r2SCAN run on indium- and gadolinium-codoped wurtzite AlN, with 4.17% and 4.17% of cation sites occupied, respectively, cell relaxed to zero stress, single Al₄₄In₂Gd₂N₄₈ SQS, lowest-energy polarization inversion path found with no imposed uniformity, 48 f.u. (remark: not checked against measurements) finished: barrier height for polarization switching = 79.2 meV per formula unit
r²SCAN+rVV10 run on polar orthorhombic (Pca21) Hf0.5Zr0.5O2 with Ba on 6.25% of the cation sites and Ta on 12.5% of the cation sites, stress-free, one quasi-random Hf13Zr13Ta4Ba2O64 cell, uniform polarization reversal with oxygen crossing the cation planes, through Pbcm (remark: not checked against measurements) finished: barrier height for polarization switching = 88.6 meV per formula unit, E_reversed − E_initial (dopants fixed in place) = 2.2 meV per formula unit, ½ΔP on switching, c-axis component = 63.7 μC/cm2
PBEsol run on Pca2₁ HfO₂ with Al on 3.12% and P on 3.12% of the cation sites, cell relaxed to zero stress, single Hf₃₀AlPO₆₄ SQS, lowest-energy polarization inversion path found with no imposed uniformity, 32 f.u. (remark: not checked against measurements; a more distorted form of the stress-free polar phase is lower) finished: barrier height for polarization switching = 25.1 meV per formula unit
r2SCAN run on polar orthorhombic (Pca21) ZrO2 with uncompensated vacancies on 1.56% of the O sites, (111) film at -2% biaxial strain, Zr32O63 cell, uniform polarization reversal with oxygen crossing the cation planes, through Pbcm (remark: not checked against measurements) finished: barrier height for polarization switching = 117.7 meV per formula unit, E_reversed − E_initial (dopants fixed in place) = 0.4 meV per formula unit, ½ΔP on switching, c-axis component = 64.6 μC/cm2
LDA run on wz-GaN with a cation-site Gd concentration of 33.3%, biaxially strained (-3%) (0001) film, single Ga₃₂Gd₁₆N₄₈ SQS, coherent polarization reversal through the layered hexagonal phase (remark: not checked against measurements) finished: barrier height for polarization switching = 430.7 meV per formula unit, E_reversed − E_initial (dopants fixed in place) = 4.7 meV per formula unit
LDA run on Hf₀.₇₅Zr₀.₂₅O₂ (polar orthorhombic Pca2₁) doped with Mg on 6.25% of the cation sublattice and charge-balanced by vacancies on 3.12% of O sites, zero stress, one Hf₂₃Zr₇Mg₂O₆₂ SQS supercell, coherent switching path through the t-phase (remark: not checked against measurements) finished: barrier height for polarization switching = 32.4 meV per formula unit, E_reversed − E_initial (dopants fixed in place) = 4.1 meV per formula unit, ½ΔP on switching, c-axis component = 48.7 μC/cm2
r²SCAN+rVV10 run on Y–Ti co-doped polar o-phase HfO₂ (Pca2_1) with Y on 12.5% and Ti on 6.25% of cation sites, compensated by vacancies on 3.12% of O sites, stress-free boundary conditions, one quasirandom Hf₂₆Y₄Ti₂O₆₂ simulation cell, whole-cell polarization switching that swaps polar and spacer layers (remark: not checked against measurements; the polar phase is strongly distorted) finished: barrier height for polarization switching = 60.3 meV per formula unit, E_reversed − E_initial (dopants fixed in place) = 50.8 meV per formula unit, ½ΔP on switching, c-axis component = 40.4 μC/cm2
r²SCAN+rVV10 run on Pca2₁ ZrO₂ with Ba on 6.25% and W on 6.25% of the cation sites, zero stress, one Zr₂₈Ba₂W₂O₆₄ SQS supercell, coherent switching path through the t-phase (remark: not checked against measurements; probably an upper bound; the tetragonal structure is distorted) finished: barrier height for polarization switching = 5.1 meV per formula unit
PBEsol run on wurtzite AlN with Zn on 4.17% of the cation sites and Ge on 4.17% of the cation sites, stress-free, one quasi-random Al44Zn2Ge2N48 cell, lowest unconstrained path found for polarization reversal in 48 formula units (remark: not checked against measurements) finished: barrier height for polarization switching = 91.2 meV per formula unit
LDA run on zinc- and titanium-codoped wurtzite AlN, with 16.7% and 16.7% of cation sites occupied, respectively, (0001) film under -1% biaxial strain, one quasirandom Al₃₂Zn₈Ti₈N₄₈ supercell, lowest of the unconstrained polarization-reversal paths found, 48 f.u. reversed (remark: not checked against measurements) finished: barrier height for polarization switching = 86.7 meV per formula unit
r²SCAN+rVV10 run on magnesium- and tungsten-codoped wurtzite AlN, with 25% and 8.33% of cation sites occupied, respectively, cell relaxed to zero stress, single Al₃₂Mg₁₂W₄N₄₈ SQS, lowest-energy polarization inversion path found with no imposed uniformity, 48 f.u. (remark: not checked against measurements) finished: barrier height for polarization switching = 81.1 meV per formula unit
HSE06 on r²SCAN+rVV10 geometries run on wz-GaN with a cation-site In concentration of 8.33%, biaxially strained (0%) (0001) film, single Ga₄₄In₄N₄₈ SQS, coherent polarization reversal through the layered hexagonal phase (remark: not checked against measurements) finished: barrier height for polarization switching = 566.5 meV per formula unit